Simulation summary

Task: estimate the DFT (r2SCAN) result for interstitial H (charge -1) in a-InGaZnO4 (low density, 5.53 g/cc) (remark: not checked against measurements; a learned potential made the glass; without the cell's charged background, about 0.2 eV higher per unit of positive charge; with the core hole its sign may differ; some sites include a lasting rearrangement of the glass; most sites probably have a lower form).
Answer: initial-state O 1s binding-energy shift (averaged over the O within 4 Å of the defect, relative to the same atoms without it, mean over 31 sites) -0.16 eV, initial-state O 1s binding-energy shift (averaged over the O within 4 Å of the defect, relative to the same atoms without it, lowest of 31 sites) -0.27 eV and initial-state O 1s binding-energy shift (averaged over the O within 4 Å of the defect, relative to the same atoms without it, highest of 31 sites) 0.04 eV